Q: What does r²SCAN give for Li₄HCl₂Br [#10]?
A: The average distance from the Li site to its 6 nearest neighbors is 2.562 Å.